Computed values

r²SCAN+U run on LiCrTiO₄ (lithium chromium titanate) [Imma], element: Li finished: hull distance of the fully Li-depleted structure = 219 meV atom⁻¹
r²SCAN+U run on LiMgVF7 [P1], element: Li finished: hull distance of the fully Li-depleted structure = 62 meV atom⁻¹
r²SCAN+U run on F₆LiV₂ [P4₂/mnm], element: Li finished: hull distance of the fully Li-depleted structure = 41 meV atom⁻¹
r²SCAN+U run on LiMnAsO₄ (lithium manganese arsenate) [Cmcm], element: Li finished: hull distance of the fully Li-depleted structure = 4 meV atom⁻¹